Formula	Space group	Case	Theory	Result
manganese copper carbide (Mn2CuC)	R-3m, no. 166	lattice parameters set to Mn2ZnC values	mBEEF	density of states within about 0.2 eV of the Fermi level 0.411 states/eV per atom; mean Fermi velocity 3.350 10⁵ m/s; spin polarisation near the Fermi level -61.08 %; largest spin moment on one atom 2.958 μB
C6H14S5	C2, no. 5	at 3 GPa	HSE06+D3	volume 9.8 Å³/atom
Ni2Fe	P2/m	+1.8% shear strain between [010] and [001]	PBEsol+DMFT	largest lasting moment of a d shell in the paramagnet 2.214 μB; largest instantaneous moment of a d shell 2.570 μB
tantalum niobium sulfide (Ta2NbS4)	Pm, no. 6	-	DFT-r2SCAN	mean distance from the S site to its first shell of neighbours 2.539 Å